First-principles data

CrAc3N5 [I4/mcm, #140]; r2SCAN meta-GGA; distance to the next valence band 0.00 eV
C4H6FN3Zn [I-42d, #122]; r2SCAN+rVV10; distance to the next valence band 0.00 eV
scheelite ThGeO4; r2SCAN meta-GGA; distance to the next valence band 0.00 eV
Ba4AgCuO6 [Cmcm]; r2SCAN meta-GGA; distance to the next valence band 0.13 eV